Computed values

Within hybrid DFT (HSE06), a Ga<sub>4</sub>CoRh<sub>3</sub>(110) slab [No. 123] (film 10.5 angstroms in thickness) is found to have a calculated band-gap energy of 0.00 eV.

Within BEEF-vdW, a ZnBeS<sub>2</sub>(010) slab [No. 8] (film 9.0 angstroms in thickness) is found to have a calculated band-gap energy of 3.11 eV.